formula  space group  method  result
Cs$_4$Pr$_3$DyS$_8$  R$\bar{3}$m, No. 166  r2SCAN+rVV10  electron mass (in the ab plane) 0.52 m_e; electron mass (along c) 0.65 m_e
Rb$_3$KTl$_2$Br$_6$  C2/m, No. 12  r2SCAN + SOC  r2SCAN gap with the coupling 3.82 eV
ScNiRhIr  Pmmm  r²SCAN  elastic constant (C11) 270 GPa; elastic constant (C12) 169 GPa; elastic constant (C13) 180 GPa; elastic constant (C22) 306 GPa; elastic constant (C23) 150 GPa; elastic constant (C33) 305 GPa
cubic perovskite RbPdF$_3$  -  r²SCAN  electron density of states mass 4.0 m_e; effective density of conduction states at 300 K 2e+20 per cm³; distance to the next conduction band of its spin 0.73 eV; hole mass 0.95 m_e; hole density of states mass 9.5 m_e; effective density of valence states at 300 K 7.4e+20 per cm³
Mo3Al2GeSi3  C2  r²SCAN  field gradient Vzz (Al) -1.64 ×10²¹ V/m²; field gradient's asymmetry (Al) 0.15; quadrupole coupling size (Al) 5.82 MHz; highest NQR line (Al) 1.74 MHz; field gradient Vzz (Ge) -8.32 ×10²¹ V/m²; field gradient's asymmetry (Ge) 0.47
BaAu$_6$Sb$_2$  P4/mmm, No. 123  r²SCAN  permittivity at 633 nm (ε1) -0.18; permittivity at 633 nm (ε2) 15
K$_2$IF$_5$  P$\bar{1}$, No. 2  r2SCAN shifted to the HSE06 gap  refractive index at 589 nm (at 39° from a) 1.43; refractive index at 589 nm (at 51° from a) 1.64; refractive index at 589 nm (at 36° from b) 1.64
La$_3$Zn$_3$Al$_8$  Immm, No. 71  r²SCAN  electrons per atom (filled shells, Al 3p) 2.3; band centre from the Fermi level (filled shells, Al 3p) -3.06 eV